Calculated properties

When rhombohedral Al$_5$P$_3$N$_2$ [#160] is calculated with PET-MAD-S 1.6 (machine-learned potential), the ΔE$_f$ is -0.76 eV atom⁻¹.

We ran r2SCAN+rVV10 on monoclinic ordered W$_{0.25}$Mo$_{0.75}$Te$_{0.75}$S$_{0.5}$Se$_{0.75}$ [#6] and found that its ΔE$_f$ is -0.59 eV atom⁻¹.

We ran PBEsol on tetragonal Al$_4$As$_3$PO$_{16}$ [#82] and found that its ΔE$_f$ is -2.12 eV atom⁻¹.

When B1 SrO is calculated with SevenNet-l3i5 (machine-learned potential), the ΔE$_f$ is -2.73 eV atom⁻¹. When it is measured, the formation enthalpy is -589 kJ/mol.